Computed values

rev-vdW-DF2 run on reaction NH3* → NH2* + H* on Ru(0001) precovered with 1.3 chd per nm², 1.59 nm² cell, chd: 1,3-cyclohexadiene (remark: this method missed its lab check on clean surfaces' barriers; the search may have missed a lower arrangement of the layer; any barrier to entering the layer is left out) finished: energy of the transition state relative to the gas-phase reactant = 0.18 eV
HSE06 ΔSCF on r2SCAN+rVV10 geometries run on SiO2 (amorphous, dried, strained and exposed Si, free OH: 1.4/nm²), Cl atom (bonded to Si of the surface) of reacted ZrCl4 (split into Cl3Zr (on O) and Cl (on Si)), coverage = 0.69/nm2 (remark: its lab check passed, but had no case like this; one small patch, and a learned potential made the glass; the surface is metastable, as it has a lower form; other products may be lower) finished: core-level Cl 2p3/2 binding energy (from the vacuum level of the adsorbate-free surface, calibrated to one measured line) = 206.01 eV
harmonic transition-state theory on RPBE//rev-vdW-DF2 run on the reaction RhF2* → RhF* + F* on Si-terminated MnP-type RhSi(011) (axes b < a < c) (remark: a bond is so stretched that an adsorbate may be little more than its pieces; the barrier may be too low, as DFT didn't follow the whole path; no saddle, as the path falls straight to the products; a reactant or product has no intact minimum) finished: log10 of the backward rate constant in s⁻¹ (300 °C, per site at unit coverages) = -1.0
transition-state theory on rev-vdW-DF2//r2SCAN+rVV10 run on clean Si(001)-2x1, one Sb in the nearest non-bonded like site of the top layer, reaction GeH4(g) → GeH3* + H* (dissociative adsorption) at the two atoms of one dimer (bare Si and bare Si), 2.36 nm² slab cell (remark: r2SCAN+rVV10 missed its lab check on barriers) finished: log10 of the rate constant of crossing the barrier in s⁻¹ (from the adsorbed state, 800 °C) = 10.5, log10 of the rate constant of crossing the barrier in s⁻¹ (from the adsorbed state, 1000 °C) = 10.8
DD-PBE0 run on H at an interstitial site in amorphous InGaZnO4 formed by cooling at 3 K/ps, realization no. 1 of the 168-atom cell (remark: a learned potential made the glass; not checked against measurements) finished: transition level below conduction band (+1/-1, between each charge's most stable site, counting only the hydride at -1) = -0.54 eV, transition level below conduction band (+1/-1, between each charge's most stable site) = -0.27 eV
DFT (r2SCAN) run on amorphous InZnO_x (In/Zn = 1/1), O atom (bonded to 2 In and 1 Zn at 1.93 to 2.11 Å), melt-quench model no. 3, without defects (remark: such values missed their lab check; a learned potential made the glass) finished: quadrupole coupling C_Q of ¹⁷O = 4.29 MHz, field-gradient asymmetry η = 0.45
HSE06-D3//r2SCAN+rVV10 run on HCOOH/Si(100)-p(2×2), clean surface with buckled dimers, coverage 0.85 per nm², reacted: split into CHO2 (on Si) and H (on Si), 1 O-H bond opened (remark: the same calculation in r2SCAN+rVV10 missed its lab check; other products may be lower) finished: reactive adsorption energy from the gas (negative if exothermic) = -2.54 eV
DFT-PBEsol run on clean GaN(10-10) surface with an adsorbed Pt_4 cluster, lowest-energy isomer identified, without surface reaction (remark: the same calculation in r2SCAN+rVV10 missed its lab check) finished: binding energy per atom against isolated adatoms (positive if bound) = 0.81 eV, energy to detach one atom as an isolated adatom = 1.49 eV, energy per atom relative to the bulk metal = 1.37 eV, energy to split into adsorbed clusters of 2 and 2 atoms = 2.05 eV
ωB97M-V//ωB97X-D3(BJ) run on gas-phase ion-pair formation e⁻ + SiMe3Et → SiMe2Et⁺ + CH3⁻ + e⁻ (remark: not checked against measurements) finished: thermochemical threshold energy at 0 K = 9.94 eV
scalar-relativistic PBE0 run on isolated Sr⁰–Rh⁰ atom pair, lowest electronic state found, unrestricted calculation (remark: unlike r2SCAN's) finished: net number of unpaired spins (0.4 Å apart) = 3
transition-state theory on rev-vdW-DF2//r2SCAN+rVV10 run on bare W(110) surface, reaction [C2H3O2]* + Mo(CO)6 → [C2H3O2]Mo(CO)5* + CO at a full inhibitor layer of acetic acid (bound by AcOH → C2H3O2* + ½ H2; 7.4 per nm²), 1.48 nm² periodic slab, gas held at 10 Pa (remark: not checked against measurements; with estimated vibrations) finished: Arrhenius activation energy of the reaction from the adsorbed state (250 °C) = 1.31 eV, log10 of the rate constant of the reaction from the adsorbed state in s⁻¹ (250 °C) = -2.7, log10 of the reverse rate constant in s⁻¹ (250 °C) = 5.3, log10 of the reaction probability per collision (250 °C) = -17.2
r2SCAN+rVV10//rev-vdW-DF2 run on decomposition of chemisorbed or physisorbed SiFI2 to surface-bound SiFI and I on Co/Si-terminated CoSi(100) (remark: the same calculation in rev-vdW-DF2 missed its lab check; the slab's lower magnetic state isn't used) finished: activation barrier from the adsorbed reactant = 0.26 eV
ωB97M-V//ωB97X-D3(BJ) run on the gas-phase oxygen transfer Ru(C2H5)Cp(CO) + N2O → RuO(C2H5)Cp(CO) + N2 (remark: this method missed its lab check on transition metals' reaction enthalpies) finished: reaction enthalpy at 298 K = -94.4 kJ/mol, Gibbs energy of reaction at 100 °C and 1 bar = -101.0 kJ/mol, Gibbs energy of reaction at 200 °C and 1 bar = -102.8 kJ/mol, Gibbs energy of reaction at 300 °C and 1 bar = -104.7 kJ/mol, Gibbs energy of reaction at 400 °C and 1 bar = -106.7 kJ/mol
r2SCAN+rVV10 + harmonic transition-state theory on rescaled rev-vdW-DF2 geometries and vibrations run on B diffusion toward the bulk at the Si-terminated CoSi2(111) surface, B areal density 2.0 nm⁻², initial state: most stable surface site, final state: most stable subsurface site no deeper than 2.58 Å (remark: not checked against measurements; the thin clean slab is slightly more stable with its upper planes slid) finished: log10 of the rate constant in s⁻¹ (200 °C) = -6.1, log10 of the rate constant in s⁻¹ (300 °C) = -2.8, log10 of the rate constant in s⁻¹ (400 °C) = -0.5
rev-vdW-DF2 run on hexafluorobutadiene adsorbed on bare TiN(100), molecular adsorbate, areal density 0.86 nm⁻² (remark: the same calculation in r2SCAN+rVV10 missed its lab check; partly dissociated, with a bond stretched by over 18%; at best metastable, as a reacted form is lower in r2SCAN+rVV10) finished: adsorption energy (negative if bound) = -1.99 eV
r2SCAN+rVV10 run on Hf(OEt)4 adsorbed on bare Mo(110), molecular adsorbate, areal density 0.65 nm⁻² finished: shortest bond from adsorbate Hf to surface Mo = 2.79 Å, shortest bond from adsorbate O to surface Mo = 2.11 Å, largest change in Hf-O bond length on adsorption = 0.214 Å, largest change in C-O bond length on adsorption = 0.034 Å
PBE0-D3(BJ)//ωB97X-D3(BJ) run on dissociation of gaseous Ta(NH2) into Ta and NH2 (remark: not checked against measurements; an atom's spin-orbit lowering may be too small) finished: bond dissociation energy at 0 K = 3.98 eV
transition-state theory on rev-vdW-DF2//r2SCAN+rVV10 run on a-MoO3 surface (4.1 OH nm⁻²) representing the native oxide of molybdenum, reaction MoF6 → MoF5* + F* (with one of the surface's OH pulled off it and onto the Mo, so that the unit has no bond to the surface), 1.46 nm² periodic slab, gas held at 10 Pa (remark: this method missed its lab check on sticking probabilities; a product has no bond to the surface, and might desorb; from a constrained structure, not a true saddle; one patch of a glass that a learned potential made; the product can fall back, so it assumes a further step that takes 1 s; with estimated vibrations) finished: log10 of the net rate per site in s⁻¹, ignoring competing reactions (150 °C) = -7.7, log10 of the net rate per site in s⁻¹, ignoring competing reactions (250 °C) = -8.6, log10 of the net rate per site in s⁻¹, ignoring competing reactions (350 °C) = -9.2, log10 of the net rate per site in s⁻¹, ignoring competing reactions (450 °C) = -9.6
PBEsol on HSE06 geometries run on HfZrO4 in Pc, C on O's site, polar orthorhombic phase, Hf and Zr in alternate (001) planes, charge +1, spin 1/2, on the O site with 2 Hf and 2 Zr at a mean 2.19 Å, about C1 symmetry, nucleus: Zr with 7 O at 2.04 to 2.27 Å, 4.52 Å from the atom with the most spin (remark: this charge is never the stable one) finished: quadrupole coupling eQVzz/h of ⁹¹Zr = -19.0 MHz, net spin on the atom (in its Voronoi cell) = 0.007 electrons
BEEF-vdW on rescaled rev-vdW-DF2 geometries run on inward diffusive transport of N at the mixed Ni–Si termination of NiSi(111), axes b < a < c, the most weakly bound atom of an adsorbed layer of 5.2 N atoms/nm² (4 per cell), with the others left on the surface, from its most stable site on the surface to that up to 2.15 Å deep (remark: not checked against measurements; the layer reconstructs the surface, and other reconstructions may be lower) finished: overall barrier (without zero-point energy) = 2.01 eV
hybrid DFT (HSE06) run on rutile TiO2, C interstitial, atoms exchanged with reservoirs of the pure elements (remark: a lower state may be missing; not checked against measurements) finished: formation energy with Fermi level in mid gap = -1.82 eV, most stable charge with Fermi level in mid gap = 4 e, formation energy with Fermi level at valence band top (charge +4) = -8.64 eV, formation energy with Fermi level at valence band top (charge +3) = -5.62 eV
ωB97M-V/C-PCM//B3LYP-D4 with no outer waters run on the aqueous equilibrium [Zn(H2O)6]²⁺ + NO2⁻ ⇌ [Zn(NO2)(H2O)4]⁺ + 2 H2O, ligand, in any protonation state: nitrite (remark: the same calculation in ωB97M-V/SMD missed its lab check) finished: log10 of the binding constant at 25 °C = 6.3
r2SCAN+rVV10 run on anatase TiO2 with 1 La for Ti and 1 Sb for Ti in 8 formula units, lowest arrangement found, stress-free, space group P1 (remark: not checked against measurements) finished: effective coordination number of La = 5.6, largest displacement of La from its ideal site = 0.11 Å, mean bond length of Sb = 1.975 Å, shortest bond of Sb = 1.958 Å, effective coordination number of Sb = 6, largest displacement of Sb from its ideal site = 0.24 Å
DFT (r2SCAN) run on amorphous In2O3, O atom (bonded to 4 In; 3.62 Å from the defect) at interstitial H (charge +1; as a hydroxyl; nearest metals In at 2.6 Å, In at 2.6 Å, In at 2.8 Å, In at 2.8 Å and In at 3.5 Å) (remark: not checked against measurements; a learned potential made the glass; without the cell's charged background, about 0.2 eV higher per unit of positive charge; with the core hole its sign may differ) finished: initial-state O 1s binding-energy shift (relative to its element's mean in the defect-free film) = 0.29 eV, initial-state O 1s binding-energy shift (relative to the same atom without the defect) = 0.07 eV
optB88-vdW//rev-vdW-DF2 run on CH2CHCH2 overlayer on the Si-terminated (011) face of IrSi (b < a < c axis setting), simulation cell of 1.57 nm² in the surface plane (remark: not checked against measurements) finished: mean formation energy per adsorbate (0.6 per nm², against CH4(g) and H2(g)) = 1.93 eV, mean formation energy per adsorbate (7.6 per nm², against CH4(g) and H2(g)) = 2.99 eV
optB88-vdW//rev-vdW-DF2 run on the reaction Al(CH3)Cl* → Al(CH3)* + Cl* on Al/Ni-terminated NiAl(110) (remark: the same calculation in rev-vdW-DF2 missed its lab check; no saddle was found on the path; the top lies below the separated reactants or products) finished: energy of the proposed path's top above the adsorbed reactant = 0.44 eV
ωB97X-D3(BJ) run on gaseous CaCl2, name: calcium dichloride finished: Hirshfeld charge on the Ca atom = 0.88 e, Hirshfeld charge on each Cl atom = -0.44 e
HSE06 on r2SCAN geometries run on amorphous In-Ga-Zn oxide (In:Ga:Zn = 1:4:1), O atom (bonded to 4 Ga; 3.57 Å from the defect) at interstitial H (charge -1; as a hydroxyl; nearest metals Ga at 2.4 Å, Ga at 2.4 Å, Ga at 2.4 Å, Ga at 2.5 Å and Ga at 2.8 Å) (remark: such values missed their lab check; a learned potential made the glass; it may ionize in a larger cell; metals trap two of the electrons, and in HSE06 such forms are almost never as stable as charge +1) finished: quadrupole coupling C_Q of ¹⁷O = 3.71 MHz
rev-vdW-DF2 run on substitutional Pt on one Si site 3.1 Å below the Si-terminated PtSi(011) surface, c > a > b cell setting (remark: this method missed its lab check on pure metals) finished: substitution energy (Pt taken from solid Pt, Si returned to solid Si) = 1.32 eV, segregation energy (from the like site 5.1 Å deep, negative if this site is favored) = 0.16 eV
r2SCAN-D4//ωB97X-D3(BJ) run on the gas-phase dissociation HfH(NMe2)3 → Hf(NMe2)3 + H (remark: not checked against measurements) finished: bond dissociation energy at 0 K = 3.44 eV
r2SCAN+rVV10 run on ZrO2:(Gd,Ta) in the polar Pca2₁ phase, on 6.25% and 6.25% of cation sites respectively, zero pressure, one Zr28Gd2Ta2O64 SQS (remark: not checked against measurements) finished: Hill bulk modulus = 205 GPa, Hill shear modulus = 105 GPa
HSE06 + Boltzmann transport with a constant mean free path run on La11Ni4In9 in #65, r2SCAN cell and atomic positions, with b > a > c (remark: not checked against measurements) finished: transverse orbital magnetoresistance Δρ/ρ (averaged over three axes, with field times mean free path at 100 T nm) = 5.6 %, transverse orbital magnetoresistance Δρ/ρ (averaged over three axes, with field times mean free path at 1000 T nm) = 130 %, longitudinal orbital magnetoresistance Δρ/ρ (averaged over three axes, with field times mean free path at 100 T nm) = 2.4 %, longitudinal orbital magnetoresistance Δρ/ρ (averaged over three axes, with field times mean free path at 1000 T nm) = 25 %